With MS-B86bl, we obtain for HfOsAs in P-62m a near-Fermi-level density of states (DOS, window half-width ≈ 0.2 eV) of 0.543 states/eV per atom.

With r2SCAN+D3(BJ)-ATM+SOC, we obtain for the (10-10) surface of V2Ru in P-3m1 (10.9 Å film) a near-Fermi-level density of states (DOS, window half-width ≈ 0.2 eV) of 0.847 states/eV per atom.

Calculations on the (100) surface of TaPt2Pd in Pmmn (13.6 Å film) with hybrid DFT (HSE06) yield a near-Fermi-level density of states (DOS, window half-width ≈ 0.2 eV) of 0.275 states/eV per atom.

Calculations on a (101) film of Y5RuAg4 (about 10 Å thick (on the ordered crystal's own axes), with Au for the outermost Ag) with MGGAC yield a near-Fermi-level density of states (DOS, window half-width ≈ 0.2 eV) of 0.776 states/eV per atom.

Calculations on the (100) surface of Mg2Ga2Al3 in C2/m (4.7 Å film) with r2SCAN+D3(BJ) yield a near-Fermi-level density of states (DOS, window half-width ≈ 0.2 eV) of 0.377 states/eV per atom.

Calculations on the (100) surface of Zr3Fe in Cmcm (4.9 Å film) with hybrid DFT (HSE06) yield a near-Fermi-level density of states (DOS, window half-width ≈ 0.2 eV) of 0.467 states/eV per atom, a spin polarization around the Fermi energy of -30.23 % and a largest local magnetic moment (spin contribution) of 2.712 Bohr magnetons.

Calculations on CrMn2Si in Fm-3m with DFT (PBEsol) yield a near-Fermi-level density of states (DOS, window half-width ≈ 0.2 eV) of 0.863 states/eV per atom and a mean Fermi velocity ⟨vF⟩ of 2.244 10⁵ m/s.

Calculations on the (10-10) surface of ScV2B6 in P6/mmm (18.1 Å film) with MVS yield a near-Fermi-level density of states (DOS, window half-width ≈ 0.2 eV) of 0.269 states/eV per atom.